Simulation summary

Formula	Symmetry	Case	Functional	Remark	Result
PbMgSnSe3	#5	-	HSE06	-	calculated Eg 0.76 eV
CoPtZn2	#225	(110) face, 6.2 Å film	HSE03	doubtful: it includes the strain energy of another functional's geometry	γ_surf 0.26 J/m2
YbCeSe3	#63	-	BEEF-vdW	doubtful: it includes the strain energy of another functional's geometry	formation energy per atom -1.72 eV atom⁻¹
Zr2FePd	P4/mmm	-	r2SCAN	-	magnetic moment per atom 0.23 μB per atom
ScCuSnSe2Te	#63	(010) face, 13.4 Å film	HSE06	-	ionization potential 4.21 eV
La2Ni4P3	I-4m2	(100) surface, 3.9 Å film	r2SCAN	-	density of electronic states g(E) within roughly 0.2 eV on either side of the Fermi level 0.959 states/eV per atom
Au5Ag6Cu	#71	(001) face, 18.1 Å film	r2SCAN	-	density of electronic states g(E) within roughly 0.2 eV on either side of the Fermi level 0.267 states/eV per atom
Mg2Ga	#194	(0001) face, 7.2 Å film	HSE06	-	WF 3.88 eV